Calculations on ordered In0.5Al0.5N (C2/m) with DFT-r2SCAN yield a theoretical band-gap energy of 1.98 eV. In experiments on In0.5Al0.5N (alloy, wurtzite, P63mc), the optical gap is 2.56 eV (film, sputtered on sapphire, degenerate n-type 10^20-10^21 cm-3, Burstein-Moss shifted). With DFT-HSE06, we obtain for thortveitite-type zinc pyrophosphate a theoretical band-gap energy of 5.53 eV. Calculations on anatase hafnia (I41/amd) with PBE0@PBE yield a theoretical band-gap energy of 6.97 eV. Experimentally, HfO2 (phase not stated) has a band gap of 5.8 eV (approximate value). Calculations on Na3TaNb2O9 (Cm) with HSE06@PBE yield a theoretical band-gap energy of 4.01 eV. With DFT-PBE, we obtain for Li2Al2SiGe3O12 (P1) (-1.6% uniaxial strain along [100]) a theoretical band-gap energy of 3.63 eV. With DFT-HSE06, we obtain for ThHf2O6 (C2/c) (on the lattice of ThTi2O6) a theoretical band-gap energy of 6.25 eV. Calculations on ordered CuIn0.5Al0.5O2 (P2/m) (+0.75% strain applied along the [010] axis) with DFT-PBEsol yield a theoretical band-gap energy of 1.07 eV. With DFT-PBEsol, we obtain for TaWCo4 (F-43m) (ferromagnetic configuration) a theoretical band-gap energy of 0.00 eV.